compound & case & theory & remark & O K-edge absorption cross section at the 1st of 4 peaks [Mb] & O K-edge XANES peak height (absolute cross section, 2nd of 4 peaks) [Mb] & absolute height of the 3rd of 4 oxygen K-edge absorption peaks [Mb] & σ$_{abs}$ at the 4th of 4 O K-edge maxima [Mb] \\
\hline
amorphous InGaZnO4 & O atom (neighbours In at 2.04 Å (which has 4 O), Zn at 2.08 Å (5 O), In at 2.10 Å (6 O)), defect-free, quenched sample 5, 1 eV broadening, energy scale calibrated to ZnO's measured peak & LAK with a full core hole on r2SCAN geometries & not checked against measurements; a learned potential made the glass & 0.89 & 0.73 & 0.54 & 0.36 \\